Calculated properties

compound, symmetry, case, method, remark, energy per 37-atom cell relative to the spin state with moments of up to 0.16 μB summing to 0.03 μB [eV]
Nb, "Im-3m, No. 229", "freestanding [111]-oriented nanowire, 1.73 nm in diameter,, 37 atoms/cell, competing magnetic order, max. local moment 0.24 μB, net 0.18 μB/cell", DFT-r2SCAN, "magnetic here, unlike the bulk, perhaps spuriously; functionals differ widely on its moments; its moments gain little, and may vanish with more k-points", 0.00